DFT results

Cs2ThI2Br4 in C2/m, no. 12; PBEsol; average high-frequency dielectric constant: 3.521; long-wavelength refractive index n∞ averaged over polarisation directions: 1.877
ZrTiCo6Al4 in I4/mmm, no. 139; r²SCAN; E_f: -0.4 eV atom⁻¹
HfVS2Se2 in P2/m, no. 10; r²SCAN; calculated bandgap energy: 0.0 eV
Mg2AuAlTe4 in I-42m, no. 121; PET-OMAD-S (machine-learned potential); E_f: -0.5 eV atom⁻¹
PbRuTeO6 in P312, -1% biaxial strain in the (0001) plane; SOGGA; net spin moment: 0.2 μB per atom
Au3BiSe4 in C2/m; PBEsol (remark: without LO-TO splitting); maximum zone-center phonon frequency (no LO-TO splitting): 212 cm^-1
HfZr2Se3Te3 in P3m1, no. 156; rVV10 (remark: without LO-TO splitting); maximum zone-center phonon frequency (no LO-TO splitting): 229 cm^-1
GeSi2 in P-3m1, no. 164; WC; V/N: 21 A^3/atom
K2BaCd2O4 in C2/m, no. 12; LDA; calculated smallest valence-to-conduction band gap at the same k-point: 1.409 eV
Fr2WOCl5 in I4mm, no. 107, +3% (001) biaxial strain; PBEsol (remark: doubtful: the average over energy may be far from the value at the Fermi level itself, and can even change the other way); DOS within ~0.2 eV of EF: 0.526 states/eV per atom
CaPtPb2O6 in Cmmm, no. 65, +4.5% strain along the [100] axis, no transverse cell relaxation; MS-B86bl; energy relative to the unstrained structure: 16.56 meV per atom; axial stress under uniaxial loading (tensile positive): 8.098 GPa
HgGa2Se2Te2 in C2; HSE06; calculated smallest valence-to-conduction band gap at the same k-point: 1.453 eV
barium digermanate in P-1, no. 2; r²SCAN; V/N: 12 A^3/atom
SrRuGa3 in I4mm, no. 107; LAK; E_f: -0.4 eV atom⁻¹
Ca3CuAl3Si2 in P-62m, no. 189; SCAN; DOS within ~0.2 eV of EF: 0.216 states/eV per atom
Rb2MgGeO4 in I-4; r²SCAN; ρ_calc: 4.136 g/cm^3; mean nearest-neighbour distance: 2.069 Å; unit-cell parameter a: 5.803 Å; lattice parameter c: 7.914 Å; mean interatomic distance between rubidium and its 4 nearest neighbouring atoms: 2.907 Å
NbMoSeTe3 in P3m1, no. 156, -3% (0001) biaxial strain; optB86b-vdW; DOS within ~0.2 eV of EF: 0.696 states/eV per atom
Ti3Ru in Cmcm, no. 63; sX-LDA; calculated bandgap energy: 0.0 eV
YRh3Al2 in P6/mmm, no. 191; r2SCAN+SOC; V/N: 17 A^3/atom
In3AlN3Sb in P3m1, no. 156; HISS; bulk modulus B0: 112 GPa
Ba2Sr2P2O in I4/mmm; vdW-DF2; E_f: -1.9 eV atom⁻¹
Zn4AsPN6 in Cm, no. 8, +1% (010) biaxial strain; r²SCAN; unit-cell parameter a: 5.566 Å; lattice constant b: 9.393 Å; lattice parameter c: 5.096 Å; ρ_calc: 5.627 g/cm^3; mean nearest-neighbour distance: 1.801 Å; minimum first-shell coordination distance d_min of P: 1.623 Å
Al2Ga4PAs5 in Pmm2, no. 25; r²SCAN; calculated bandgap energy: 1.6 eV
HgPb3S2Se2 in Pmm2; PET-OMAD-S (machine-learned potential) (remark: without LO-TO splitting); maximum zone-center phonon frequency (no LO-TO splitting): 190 cm^-1